First-principles data

| Crystal | Space group | Functional | Calculated band gap [eV] |
|---|---|---|---|
| Cd7Cr22S40 | C2 | HSE06 | 0.81 |
| Pd-Cu compound Pd6Cu7 | P6_3/mmc, #194 | r²SCAN | 0.00 |